crystal  symmetry  case  functional  remark  result
amorphous HfO2 with 6.7×10¹⁴ OH/cm²  -  diethyl sulfide adsorbed, 1.19 nm² periodic slab model  ωB97M-V//r2SCAN+rVV10  not checked against measurements; one patch of a glass that a learned potential made  molecular adsorption energy, E(surface + molecule) − E(surface) − E(molecule) -1.28 eV
gaseous TaH2Cl2  -  name: dichlorodihydridotantalum  ωB97M-V//ωB97X-D3(BJ)  -  Ta 5d contribution to the hole orbital after ionisation without geometry relaxation 90 %; Cl 3p contribution to the hole orbital after ionisation without geometry relaxation 6 %; fraction of the vertically ionized orbital outside the occupied free-atom shells 4 %; RMS radius of the orbital vacated by vertical ionization 1.4 Å
AuPb3  I-42m  r2SCAN structure  HSE06 + Boltzmann transport with a constant mean free path  the same calculation in r2SCAN missed its lab check; a component's sign depends on the scattering that is assumed  ordinary RH (B ∥ a, B → 0, 295 K) 0.759 ×10⁻¹⁰ m³/C; ordinary part of the weak-field Hall coefficient at 295 K for H//c (RH < 0 if electron-like) -0.487 ×10⁻¹⁰ m³/C; directional mean of the ordinary Hall coefficient for ωcτ ≪ 1 at 295 K (RH < 0 for electrons) 0.344 ×10⁻¹⁰ m³/C
As(NH2) + H⁻ channel of DEA to gaseous AsH(NH2)  -  -  r2SCAN-D4//ωB97X-D3(BJ)  not checked against measurements; a ground state's spin is unsure  thermochemical threshold Eth(0 K) 2.21 eV